Calculated properties

Calculations on Cr2AsP in Pmmn, orthorhombic with r2SCAN yield an elastic constant (C44) of 104 GPa, an elastic constant (C55) of 48.6 GPa and an elastic constant (C66) of 109 GPa. With r²SCAN with spin–orbit coupling, we obtain for RbGeH in P21/m a valence spin splitting of 0.00 meV, a valence spin splitting coefficient α of 0.00 eV Å, a conduction spin splitting of 0.00 meV and a conduction spin splitting coefficient α of 0.00 eV Å. Calculations on HfFe2Si2 in I4/mmm, tetragonal with r2SCAN yield an electrons per atom (filled shells, Hf 5d) of 3.3, a band centre from the Fermi level (filled shells, Hf 5d) of -3.06 eV, an electrons per atom (filled shells, Fe 3d) of 6.8, a band centre from the Fermi level (filled shells, Fe 3d) of -3.07 eV, an electrons per atom (filled shells, Si 3p) of 3.1 and a band centre from the Fermi level (filled shells, Si 3p) of -4.38 eV. Calculations on Hf6MnSb2 in P-62m, hexagonal with r2SCAN yield a quadrupole coupling size (Sb) of 7.56 MHz and a highest NQR line (Sb) of 2.23 MHz. With r²SCAN+U, we obtain for LaCoTeO6 in P312, trigonal a distance to the next valence band of 0.08 eV. Calculations on HfOs2 in P6_3/mmc, hexagonal with r2SCAN yield a reflectance (450 nm) of 60 %, a reflectance (550 nm) of 60 %, a reflectance (633 nm) of 63 % and a reflectance (650 nm) of 62 %. Calculations on Ca3Ag2Al4 in C2/m, monoclinic with r2SCAN yield a volume of 22.7 Å³ per atom. Calculations on Co4Zn3 in I4/mmm, tetragonal with r2SCAN yield an interband ε2 (3 eV) of 12 and an interband ε2 (5 eV) of 7.1. Calculations on LiMnBr4 in P-1, triclinic with r²SCAN+U+rVV10 shifted to the HSE06 gap yield a refractive index at 589 nm (at 29° from b) of 1.78, a refractive index at 589 nm (at 25° from a) of 2.02 and a refractive index at 589 nm (at 35° from c) of 3.06. With r²SCAN+U, we obtain for Mg30ZnMnO32 in P4/mmm, tetragonal an energy of formation of -2.96 eV per atom. Calculations on BaSrNCl in R-3m, rhombohedral with r²SCAN+rVV10 shifted to the HSE06 gap yield a refractive index at 589 nm (across c) of 2.28 and a refractive index at 589 nm (along c) of 2.26. With r2SCAN, we obtain for WPd4Pt4 in I4/mmm, tetragonal a permittivity at 633 nm (ε1) of -13 and a permittivity at 633 nm (ε2) of 40. With r2SCAN, we obtain for La3Cu4Zn4 in Immm, orthorhombic an interband ε2 (0.5 eV) of 124, an interband ε2 (0.75 eV) of 77, an interband ε2 (1 eV) of 43, an interband ε2 (1.25 eV) of 27, an interband ε2 (1.5 eV) of 17 and an interband ε2 (2 eV) of 10. Calculations on Ce3Cm5N8 in R-3m, rhombohedral with r2SCAN yield a nearest neighbours (Ce–N) of 2.51 Å and a nearest neighbours (Cm–N) of 2.53 Å. With r2SCAN, we obtain for Bi2Pd3O8 in C2/m, monoclinic an electrons per atom (filled shells, O 2p) of 4.9 and a band centre from the valence band top (filled shells, O 2p) of -4.12 eV. Calculations on Rh2HfSi in Cmcm, orthorhombic with r2SCAN yield a reflectance (450 nm) of 49 %, a reflectance (550 nm) of 51 %, a reflectance (633 nm) of 54 % and a reflectance (650 nm) of 53 %. Calculations on TiNb3Ru4 in P4/mmm, tetragonal with r2SCAN yield a calculated band gap of 0.00 eV. With r2SCAN, we obtain for Y2CuAl3 in P6_3/mmc, hexagonal a states at the Fermi level per eV per atom of its element (Y 4d) of 0.89, a states at the Fermi level per eV per atom of its element (Cu 3d) of 0.11 and a states at the Fermi level per eV per atom of its element (Al 3p) of 0.22. Calculations on CoRhIO6 in P-31c, trigonal with r2SCAN yield an electron density of states mass of 0.74 m_e, an effective density of conduction states at 300 K of 1.6e+19 per cm³, a distance to the next conduction band of its spin of 0.54 eV, a hole mass of 5.1 m_e, a hole density of states mass of 12 m_e and an effective density of valence states at 300 K of 9.9e+20 per cm³. With r2SCAN, we obtain for LaZn2Ge2 in I4/mmm a states at the Fermi level per eV per atom of its element (La 5d) of 0.67, a states at the Fermi level per eV per atom of its element (La 4f) of 0.14, a states at the Fermi level per eV per atom of its element (Zn 3d) of 0.015, a states at the Fermi level per eV per atom of its element (Ge 4s) of 0.056 and a states at the Fermi level per eV per atom of its element (Ge 4p) of 0.35. Calculations on Ca2Ti6O11N2 in Cm, monoclinic with r2SCAN yield a bulk over shear modulus of 2.33, a longitudinal sound speed of 7.54 km/s, a transverse sound speed of 3.94 km/s, a mean sound speed of 4.41 km/s, a Debye temperature of 571 K and a minimum lattice thermal conductivity of 1.6 W/(m K). With r2SCAN, we obtain for Ca2CuGa6 in P-3m1 a mean Bader basin volume (Ca) of 13.9 Å³, a mean Bader basin volume (Cu) of 17.1 Å³ and a mean Bader basin volume (Ga) of 20.7 Å³. With r²SCAN+rVV10, we obtain for C12H21ClN2O in P-1, triclinic a nearest neighbours (H–O) of 0.98 Å, a nearest neighbours (H–N) of 1.04 Å, a nearest neighbours (C–H) of 1.08 Å, a nearest neighbours (C–C) of 1.39 Å, a nearest neighbours (C–N) of 1.43 Å and a nearest neighbours (H–Cl) of 2.04 Å. With r²SCAN+rVV10, we obtain for KAuI2 in R-3m, rhombohedral an electron mass (in the ab plane) of 0.86 m_e and an electron mass (along c) of 0.26 m_e.